Simulation summary

Formula  Symmetry  Functional  Result
Ti$_3$Fe$_2$Zn  P4/mmm  DFT-r2SCAN  formation energy -0.2 eV per atom
SrMg5Cu2  Immm  DFT-r2SCAN  resistivity times mean free path along worst axis 13.2 ×10⁻¹⁶ Ω m²
Sr$_2$Cu$_2$Ag  Immm  DFT-r2SCAN  states at the Fermi level 0.40 per eV per atom
NaLu(CO3)2  C2/c  DFT-r2SCAN  volume 12 Å³ per atom